DFT results

[HSE06] RuCuAl3 in I4mm, (110) facet, 8.8 Å film (remark: doubtful: it includes the strain energy of another functional's geometry): γ_surf = 1.34 J/m²
[r²SCAN] MnOF2 in P21/c, (010) facet, 9.8 Å film: γ_surf = 0.39 J/m²